First-principles data

PdIrMgSc (space group #99) | r2SCAN | Sc 3d PDOS per atom integrated over occupied states 1.9 | EF-referenced center of mass of the occupied Sc 3d partial DOS -2.78 eV | Ir 5d PDOS per atom integrated over occupied states 8.3 | EF-referenced center of mass of the occupied Ir 5d partial DOS -2.81 eV | Pd 4d PDOS per atom integrated over occupied states 9.5 | EF-referenced center of mass of the occupied Pd 4d partial DOS -3.54 eV
Fe4AgLa3O12 (space group #6) | r2SCAN+U | ⟨q_Bader⟩(Ag) 0.70 e | ⟨q_Bader⟩(La) 2.17 e | ⟨q_Bader⟩(Fe) 1.93 e | ⟨q_Bader⟩(O) -1.24 e
Al2BiLaO6 (space group #44) | HSE06 | calculated minimum direct energy gap 4.92 eV | bandgap calculated with spin–orbit coupling (SOC) 4.18 eV | calculated lowest direct bandgap including spin-orbit interaction 4.38 eV
VRb2Se5 (space group #5) | r2SCAN+rVV10 | E_above_hull 56 meV atom⁻¹ | cohesion energy 3.42 eV/atom | theoretical density 3.99 g/cm^3
Al4Pt13La6 (space group #229) | r2SCAN | partial DOS of La 5d states at EF per eV and La atom 0.62 | partial DOS of La 4f states at EF per eV and La atom 0.056 | partial DOS of Pt 5d states at EF per eV and Pt atom 0.13 | partial DOS of Al 3p states at EF per eV and Al atom 0.27
PtCs4As2 (space group #166) | r2SCAN+rVV10 | magnetic moment 0.00 Bohr magnetons per atom
PbCs2I2Br2 (space group #139) | r2SCAN with spin–orbit coupling | r²SCAN bandgap including SOC 1.53 eV
AlAuTa2 (space group #47) | r2SCAN | partial DOS of Ta 5d states at EF per eV and Ta atom 0.69 | partial DOS of Au 5d states at EF per eV and Au atom 0.11 | partial DOS of Al 3p states at EF per eV and Al atom 0.18
GaAu9Ag2 (space group #123) | r2SCAN | real part of the dielectric function at 633 nm -13 | imaginary dielectric function ε2(633 nm) 5.4
SnIn4 (space group #12), 119Sn Mössbauer spectroscopy | r2SCAN | Sn isomer shift relative to CaSnO3 or SnO2 2.88 mm/s
Nb3Ta6Te2S3 (space group #11) | HSE06 | bandgap calculated with spin–orbit coupling (SOC) 0.00 eV
Sr2ZnGa5 (space group Cmcm) | r2SCAN | unscreened Drude plasma energy 3.43 eV | lowest bare plasma energy over all polarisations 2.79 eV | lowest bulk plasmon energy 12.28 eV | αs (opaque sample) 43 % | visible light transmission (VLT) through a 10 nm film 18 % | width of the hyperbolic frequency range 0.00 eV
CrMgNa2H6 (space group #123) | r2SCAN | interband ε2 at 0.5 eV 3.4 | interband ε2 at 0.75 eV 1.6 | interband ε2 at 1 eV 1.4 | interband ε2 at 1.25 eV 1.0 | interband ε2 at 1.5 eV 0.92 | interband ε2 at 2 eV 0.41
CuPt2Nb (space group #123) | r2SCAN | dNN(Pt–Cu) 2.66 Å | dNN(Nb–Pt) 2.79 Å
Ni3Fe4P6O24 (space group #2) | r2SCAN+U | fractional change in magnetic moment per fractional change in volume 0.04 | modulus of hydrostatic compression 115 GPa
ScSe (space group #194) | r2SCAN | modulus of elasticity in shear 49.1 GPa | Young's modulus of elasticity 124 GPa | lateral contraction ratio ν 0.27 | theoretical density 5.05 g/cm^3 | modulus of hydrostatic compression 89.2 GPa | elastic anisotropy index Aᵁ 0.69